Simulation summary

Sr-site Nb (Nb_Sr) in tausonite (strontium titanium oxide) was studied in r²SCAN, where its Bader charge of the Nb atom (defect charge +3) equals 2.84 e and its Bader charge of the Nb atom (defect charge +2) equals 2.43 e.